transition-state theory on rev-vdW-DF2//r²SCAN+rVV10 run on α-SiO₂ (cristobalite) (101) with 4.9 surface Si-CH₃ moieties per nm², etch step (*O)3Si(CH3) + HF(g) + HF(g) → (*O)3SiF + CH4(g) + HF(g) (HF replacing CH3, with a second HF as the proton's relay), simulation box with 1.63 nm² in-plane area (remark: r2SCAN+rVV10 missed its lab check on barriers) finished: log10 of the rate constant of crossing the barrier in s⁻¹ (from the adsorbed state, 25 °C) = -23.2, log10 of the rate constant of crossing the barrier in s⁻¹ (from the adsorbed state, 250 °C) = -8.4, log10 of the rate constant of crossing the barrier in s⁻¹ (from the adsorbed state, 600 °C) = -0.5